Calculated properties

Formula & Symmetry & measured & Functional & Result \\
\hline
Yb6Nb13C18 & R-3 & - & r²SCAN & calculated density 8.93 g/cm³; energy above the lowest-energy combination of other phases 15 meV atom⁻¹; E$_{coh}$ 6.84 eV per atom; electronic DOS g(E$_F$) 0.32 per eV per atom \\
HgMnO$_6$Te & P321 & - & r²SCAN+U & calculated density 7.45 g/cm³; energy above the lowest-energy combination of other phases 75 meV atom⁻¹ \\
B$_6$Ta$_2$Ti & P6/mmm & - & r²SCAN & calculated density 9.83 g/cm³; energy above the lowest-energy combination of other phases 19 meV atom⁻¹; E$_{coh}$ 7.27 eV per atom; electronic DOS g(E$_F$) 0.23 per eV per atom \\
ZrTi2Co3 & P4/mmm & - & r²SCAN & calculated density 7.03 g/cm³; energy above the lowest-energy combination of other phases 24 meV atom⁻¹; E$_{coh}$ 5.21 eV per atom; electronic DOS g(E$_F$) 0.53 per eV per atom \\
B$_9$In$_4$N$_{13}$ & P$\bar{6}$m2 & - & r²SCAN & calculated density 4.05 g/cm³ \\
AsGaPt$_5$ & P4/mmm & - & r²SCAN & calculated density 16.88 g/cm³; energy above the lowest-energy combination of other phases 20 meV atom⁻¹; E$_{coh}$ 5.26 eV per atom; electronic DOS g(E$_F$) 0.16 per eV per atom \\
GaIn$_4$Mg$_{10}$Na$_5$Te$_{20}$ & I$\bar{4}$ & - & r²SCAN+rVV10 & calculated density 4.08 g/cm³; energy above the lowest-energy combination of other phases 26 meV atom⁻¹; E$_{coh}$ 3.03 eV per atom \\
As$_6$GdIn$_{17}$Se$_{36}$ & P1 & - & r²SCAN+rVV10 & calculated density 5.73 g/cm³; energy above the lowest-energy combination of other phases 26 meV atom⁻¹; E$_{coh}$ 3.32 eV per atom \\
Ba$_4$Na$_3$O$_2$ & P4$_2$/mnm & - & r²SCAN & calculated density 2.85 g/cm³; energy above the lowest-energy combination of other phases 148 meV atom⁻¹; E$_{coh}$ 3.02 eV per atom; electronic DOS g(E$_F$) 0.58 per eV per atom \\
GaLiSe$_2$ & Pmc2$_1$ & GaLiSe2 (Pna21): density = 4.24 g/cm³ (single crystal, calculated from X-ray cell) & r²SCAN+rVV10 & calculated density 4.25 g/cm³; energy above the lowest-energy combination of other phases 13 meV atom⁻¹; E$_{coh}$ 3.54 eV per atom \\
B$_2$O$_6$PbZn & P2/c & - & r²SCAN+rVV10 & calculated density 6.41 g/cm³; energy above the lowest-energy combination of other phases 24 meV atom⁻¹; E$_{coh}$ 5.42 eV per atom \\
Hf$_5$Mo$_3$O$_{19}$ & P$\bar{1}$ & - & r²SCAN & calculated density 7.61 g/cm³; energy above the lowest-energy combination of other phases 40 meV atom⁻¹; E$_{coh}$ 6.80 eV per atom \\
Ca$_2$GeP$_4$Sn$_3$ & C2/m & - & r²SCAN & calculated density 4.42 g/cm³; energy above the lowest-energy combination of other phases 33 meV atom⁻¹; E$_{coh}$ 3.69 eV per atom; electronic DOS g(E$_F$) 0.06 per eV per atom \\
LuAM (Al$_2$Lu$_4$O$_9$) & - & - & r²SCAN & calculated density 7.70 g/cm³; energy above the lowest-energy combination of other phases 41 meV atom⁻¹; E$_{coh}$ 7.00 eV per atom \\
NiP$_2$Zr$_2$ & P6$_3$/mmc & - & r²SCAN & calculated density 6.27 g/cm³; energy above the lowest-energy combination of other phases -45 meV atom⁻¹; E$_{coh}$ 5.98 eV per atom; electronic DOS g(E$_F$) 0.15 per eV per atom \\
MnP-type GePd & - & - & r²SCAN & calculated density 9.21 g/cm³; energy above the lowest-energy combination of other phases -27 meV atom⁻¹; E$_{coh}$ 4.41 eV per atom; electronic DOS g(E$_F$) 0.26 per eV per atom \\
STe$_3$Ti$_2$ & C2/m & - & r²SCAN+rVV10 & calculated density 5.48 g/cm³; energy above the lowest-energy combination of other phases 22 meV atom⁻¹; E$_{coh}$ 4.40 eV per atom; electronic DOS g(E$_F$) 0.37 per eV per atom \\
Ba$_3$NiO$_4$ScSi & P4/nmm & - & r²SCAN+rVV10 & calculated density 5.52 g/cm³; energy above the lowest-energy combination of other phases 12 meV atom⁻¹; E$_{coh}$ 5.77 eV per atom; electronic DOS g(E$_F$) 0.11 per eV per atom \\
AgBiCs$_2$Se$_3$ & P2$_1$3 & - & r²SCAN+rVV10 & calculated density 5.39 g/cm³; energy above the lowest-energy combination of other phases 64 meV atom⁻¹; E$_{coh}$ 3.02 eV per atom \\
AuCuHf & P4/nmm & - & r²SCAN & calculated density 14.49 g/cm³; energy above the lowest-energy combination of other phases 102 meV atom⁻¹; E$_{coh}$ 4.89 eV per atom; electronic DOS g(E$_F$) 0.34 per eV per atom \\
Al$_2$Sb$_2$Te$_3$Zn$_3$ & C2 & - & r²SCAN+rVV10 & calculated density 5.09 g/cm³; energy above the lowest-energy combination of other phases 27 meV atom⁻¹; E$_{coh}$ 2.95 eV per atom \\
AgBa$_4$F$_4$LiNa$_2$Te$_4$ & P222 & - & r²SCAN & calculated density 5.12 g/cm³; energy above the lowest-energy combination of other phases 28 meV atom⁻¹; E$_{coh}$ 4.16 eV per atom \\
O$_4$SeSi$_2$ & R$\bar{3}$m & - & r²SCAN & calculated density 2.54 g/cm³; energy above the lowest-energy combination of other phases 42 meV atom⁻¹; E$_{coh}$ 5.84 eV per atom \\
tetragonal Ge$_2$O$_7$Tm$_2$ & - & - & r²SCAN & calculated density 7.14 g/cm³; energy above the lowest-energy combination of other phases 19 meV atom⁻¹ \\